With PBEsol ΔSCF on r²SCAN+rVV10 geometries, we obtain for a C atom (bonded to 3 H and O; one of 3 alike) of intact adsorbed SiPh(OMe)3 on Mo(110) (clean surface) (at a coverage of 0.65/nm²) (remark: not checked against measurements) a core-level C 1s binding-energy shift (relative to C bonded to 3 H and O in gaseous SiPh(OMe)3, after adding the adsorbate-free surface's work function) of -0.79 eV.
With r²SCAN+rVV10 on rescaled rev-vdW-DF2 geometries, we obtain for one palladium atom replacing a host atom 1.7 Å beneath the (100) face of ferromagnetic nickel (remark: the same calculation in rev-vdW-DF2 missed its lab check on pure metals) a formation energy of substitutional Pd on the Ni site, referenced to solid Pd and ferromagnetic solid Ni of 0.31 eV and a segregation energy relative to the equivalent site 5.2 Å below the surface (negative if this site is favored) of 0.04 eV.